Computed values

iridium adatom on gold (111) / GGA-PBEsol (remark: the same calculation in r2SCAN+rVV10 missed its lab check on metal adatoms; functionals disagree on its spin) / adsorption energy from the free atom (negative if bound): -4.395 eV